First-principles data

alpha-Al2O3 [R-3c], Ge on Al's site next to Zr on Al's site, charge +1, spin 1/2, about C3 symmetry, nucleus: O with 1 Ge at 1.82 Å and 3 Al at 1.88 to 2.06 Å, 1.82 Å from the atom with the most spin, mean of 3 alike by HSE06 (remark: this charge is never the stable one) → ¹⁷O Fermi contact term -51.5 MHz, anisotropic ¹⁷O hyperfine coupling constant b (A∥ = a + 2b) -9.10 MHz, eQV_zz/h at the ¹⁷O nucleus -4.05 MHz, EFG asymmetry (Vxx − Vyy)/Vzz 0.74, Voronoi spin population of the atom 0.051 electrons, atomic s spin population ρs (PAW sphere) 0.006 electrons
bare Mo(110), band of the antisymmetric C-H stretch of CH3 bonded to Mo and Si (2 modes per cell) at the reacting site before the step F* + SiMe3* → SiMe3F (earlier: SiMe3F dissociates at its bond to F), 1.1 nm² cell by rev-vdW-DF2 (remark: such values missed their lab check in r2SCAN+rVV10) → intensity-weighted band center in the harmonic approximation 3015 cm^-1